elementary step MoO2Cl2* → MoO2Cl* + Cl* on C2H5-covered Mo(110) with 3.6 preadsorbed C2H5 per nm², 1.12 nm² of surface per periodic cell / RPBE//rev-vdW-DF2 (remark: it may split as it lands; no saddle, and the path may rise further) / peak energy of the proposed reaction pathway with respect to the adsorbed reactant: 0.12 eV
reaction Al(C2H5)(Cp)* → Al(C2H5)* + (Cp)* on Al-terminated γ-TiAl(110) / optB88-vdW//rev-vdW-DF2 (remark: the same calculation in rev-vdW-DF2 missed its lab check; no saddle was found on the path) / peak energy of the proposed reaction pathway with respect to the adsorbed reactant: 0.09 eV
the reaction SiHBr3* → SiBr3* + H* on Si-terminated C54-TiSi2(111) / r2SCAN+rVV10//rev-vdW-DF2 (remark: the same calculation in rev-vdW-DF2 missed its lab check; no saddle, as the path falls straight to the products; the top lies below the separated reactants or products) / peak energy of the proposed reaction pathway with respect to the adsorbed reactant: -0.03 eV / E_max of the proposed path vs. gas-phase reactant: -0.50 eV
surface reaction BH3_ads → BH2_ads + H_ads on Ir(111) with 7.8 × 10¹⁴ cm⁻² of preadsorbed F, 1.03 nm² of surface per periodic cell / r2SCAN+rVV10//rev-vdW-DF2 (remark: the same calculation in rev-vdW-DF2 missed its lab check on clean surfaces' barriers; no saddle was found on the path) / peak energy of the proposed reaction pathway with respect to the adsorbed reactant: 0.31 eV / height of the proposed path's energy maximum above the individually adsorbed products: 0.13 eV
reaction AlCpI2* → AlCpI* + I* on Al/Co-terminated CoAl(110) / rev-vdW-DF2 (remark: this method missed its lab check; a bond is so stretched that an adsorbate may be little more than its pieces; close to its periodic image, so may depend on the cell's size; the barrier may be far too high, as the path may not begin at the reactant's lowest pose; no saddle was found on the path) / peak energy of the proposed reaction pathway with respect to the adsorbed reactant: 0.46 eV
cleavage of hydrogen from surface-bound SiH2Cl, with SiHCl and H both staying adsorbed, on tetragonal MoSi2(112) terminated by silicon / r2SCAN+rVV10//rev-vdW-DF2 (remark: the same calculation in rev-vdW-DF2 missed its lab check; no saddle, as the path falls straight to the products) / peak energy of the proposed reaction pathway with respect to the adsorbed reactant: 0.35 eV
decomposition of adsorbed Ru(cyclo[C(CHCH3)CHCHCHCHCH])(1,3-cyclohexadiene) to adsorbed Ru(1,3-cyclohexadiene) and adsorbed cyclo[C(CHCH3)CHCHCHCHCH] on the (10-11) surface of ruthenium, chd: 1,3-cyclohexadiene / RPBE//rev-vdW-DF2 (remark: no saddle, and the path may rise further) / peak energy of the proposed reaction pathway with respect to the adsorbed reactant: 0.49 eV
transfer of the cyclopentadienyl ring from adsorbed CpAl(CH₃CH(CH₂)CH₃)2 to the Al/Ni-terminated NiAl(110) surface to leave adsorbed Al(CH₃CH(CH₂)CH₃)2 / RPBE//rev-vdW-DF2 (remark: no saddle, as the path falls straight to the products; the reactant is unbound in this method, so this means little; the top lies below the separated reactants or products) / peak energy of the proposed reaction pathway with respect to the adsorbed reactant: -0.11 eV
reaction Al(CH3CH(CH2)CH3)3* → Al(CH3CH(CH2)CH3)2* + CH3CH(CH2)CH3* on Al-terminated θ-CuAl2(001) precovered with 1.6 CH3CH(CH2)CH3 per nm², 1.83 nm² of surface per periodic cell / rev-vdW-DF2 (remark: this method missed its lab check on clean surfaces' barriers; the layer rearranges into a lower form than its reference; an adsorbed state may be short-lived; it may split as it lands; counts from the reactant's rearranged layer; the top may be too high, as its layer is in a higher form than the reactant's; no saddle, as the path falls straight to the products) / peak energy of the proposed reaction pathway with respect to the adsorbed reactant: 0.19 eV
the reaction Al(CH3)2* → Al(CH3)* + CH3* on Rh(111) / rev-vdW-DF2 (remark: this method missed its lab check; no saddle was found on the path) / peak energy of the proposed reaction pathway with respect to the adsorbed reactant: 0.00 eV
reaction Ti(cyclo[CCHCHCHCH])(N(CH3)2)3* → Ti(N(CH3)2)3* + cyclo[CCHCHCHCH]* on N/Ti-terminated TiN(100) / RPBE//rev-vdW-DF2 (remark: no saddle, and the path may rise further) / peak energy of the proposed reaction pathway with respect to the adsorbed reactant: 1.18 eV
decomposition of adsorbed MoN(CO)3 to adsorbed MoN(CO)2 and CO over the Mo/N-terminated (001) surface of β-Mo2N / r2SCAN+rVV10//rev-vdW-DF2 (remark: the same calculation in rev-vdW-DF2 missed its lab check; no saddle, and the path may rise further) / peak energy of the proposed reaction pathway with respect to the adsorbed reactant: 0.47 eV
Al(C2H5)2I* → Al(C2H5)I* + C2H5* on Al-terminated Al3Ta(110) / rev-vdW-DF2 (remark: this method missed its lab check; no saddle was found on the path; the top lies below the separated reactants or products) / peak energy of the proposed reaction pathway with respect to the adsorbed reactant: 0.03 eV / E_max of the proposed path vs. gas-phase reactant: -1.76 eV
the reaction TiBr3* → TiBr2* + Br* on Al-terminated Al3Ti(110) / RPBE//rev-vdW-DF2 (remark: the program warned about an electronic state; no saddle was found on the path) / peak energy of the proposed reaction pathway with respect to the adsorbed reactant: 0.21 eV